First-principles data

Within rev-vdW-DF2, Cu(CH3C(O)CHC(CH2)O)(P(CH3)3) adsorbed on Cu(111) is found to have an intramolecular Cu–P bond length of the adsorbed species of 2.21 angstrom and a length of the longest C-P bond within the adsorbed species of 1.84 angstrom.